formula & space group & system & theory & remark & result \\
\hline
Zr2HgN (zirconium mercury nitride) & No. 63 & - & HSE & - & lowest optical-branch frequency at the BZ center (negative for an imaginary mode) 50.71 1/cm \\
TiWS2Te2 & P3m1 & - & HSE06+D3(BJ) & - & lowest optical-branch frequency at the BZ center (negative for an imaginary mode) 34.50 1/cm \\
Ba2Cd2As2O & I4/mmm & on the lattice of Ba2Mg2As2O & HSE & - & lowest optical-branch frequency at the BZ center (negative for an imaginary mode) 49.98 1/cm \\
ordered Sc0.5Al0.5N & No. 123 & - & GGA-PBEsol & - & lowest optical-branch frequency at the BZ center (negative for an imaginary mode) 183.3 1/cm \\
AgGa2AsSe2 & I-4m2 & - & r²SCAN & - & lowest optical-branch frequency at the BZ center (negative for an imaginary mode) 33.99 1/cm \\
Hf2HgI2Br2 & C2/m & on the lattice of Ti2HgI2Br2 & r²SCAN & - & lowest optical-branch frequency at the BZ center (negative for an imaginary mode) 16.10 1/cm \\
intermetallic CaNiZn4 & No. 187 & - & SevenNet-0 (machine-learned potential) & - & lowest optical-branch frequency at the BZ center (negative for an imaginary mode) 50.07 1/cm \\
BaTl2S4 & Cccm & - & GGA-PBEsol & - & lowest optical-branch frequency at the BZ center (negative for an imaginary mode) 30.82 1/cm \\
CsErS2 & R-3m & - & GGA-PBEsol & - & lowest optical-branch frequency at the BZ center (negative for an imaginary mode) 56.48 1/cm \\
Ga5AlP4Sb2 & Pmm2 & +1.5% biaxial strain in the (001) plane & HSE & - & lowest optical-branch frequency at the BZ center (negative for an imaginary mode) 56.35 1/cm \\
Mg2Zn3S4Se & No. 44 & - & PET-MAD-S 1.6 (machine-learned potential) & - & lowest optical-branch frequency at the BZ center (negative for an imaginary mode) 53.47 1/cm \\
SrBi2Sc2O7 (strontium bismuth scandium oxide) & No. 155 & - & MACE-MPA-0 (machine-learned potential) & - & lowest optical-branch frequency at the BZ center (negative for an imaginary mode) -61.39 1/cm \\
GaAlNP & No. 156 & - & SevenNet-l3i5 (machine-learned potential) & - & lowest optical-branch frequency at the BZ center (negative for an imaginary mode) 63.85 1/cm \\
AgCuCdSnSeS3 & P1 & +3% biaxial strain in the (010) plane & r²SCAN & - & lowest optical-branch frequency at the BZ center (negative for an imaginary mode) 44.74 1/cm \\
intermetallic LaAgPt2Al2 & No. 66 & - & GGA-PBEsol & - & lowest optical-branch frequency at the BZ center (negative for an imaginary mode) -28.56 1/cm \\
HfSn2S6 (hafnium tin sulfide) & No. 162 & - & r2SCAN+D3(BJ) & - & lowest optical-branch frequency at the BZ center (negative for an imaginary mode) 29.86 1/cm \\
InAlB2P4 & No. 25 & - & GGA-PBEsol & - & lowest optical-branch frequency at the BZ center (negative for an imaginary mode) 80.49 1/cm; directionally averaged lattice thermal conductivity κ_L at room temperature 31.12 W/m-K; lattice thermal conductivity (κ_xx + κ_yy + κ_zz)/3 at room temperature with one isotope per element 31.54 W/m-K \\
intermetallic Nb5Cu & No. 65 & on the lattice of V5Cu & r²SCAN & - & lowest optical-branch frequency at the BZ center (negative for an imaginary mode) 135.9 1/cm \\
MgSn2Se2Te & No. 156 & - & PET-OMAD-S (machine-learned potential) & - & lowest optical-branch frequency at the BZ center (negative for an imaginary mode) 55.86 1/cm \\
delafossite AgInO2 & R-3m & -2.4% uniaxial strain along [1-100] & PET-OMat-S (machine-learned potential) & - & lowest optical-branch frequency at the BZ center (negative for an imaginary mode) 77.51 1/cm \\
intermetallic CrCu3 & No. 225 & - & AM05 & not the ground state & lowest optical-branch frequency at the BZ center (negative for an imaginary mode) 169.9 1/cm \\
RbSnAs (rubidium tin arsenide) & No. 156 & - & PET-MAD-S 1.6 (machine-learned potential) & - & lowest optical-branch frequency at the BZ center (negative for an imaginary mode) 67.17 1/cm; directionally averaged lattice thermal conductivity κ_L at room temperature 2.615 W/m-K; in-plane (⊥ c) lattice thermal conductivity at room temperature 2.816 W/m-K; phonon thermal conductivity along the c-axis at room temperature 2.213 W/m-K; lattice thermal conductivity (κ_xx + κ_yy + κ_zz)/3 at room temperature with one isotope per element 2.640 W/m-K \\
Pb3SnS4 & R-3m & - & DFT-LDA & - & lowest optical-branch frequency at the BZ center (negative for an imaginary mode) 40.59 1/cm \\
Pb2SeTe & R-3m & -3% biaxial strain in the (0001) plane & GGA-PBEsol & - & lowest optical-branch frequency at the BZ center (negative for an imaginary mode) 40.13 1/cm \\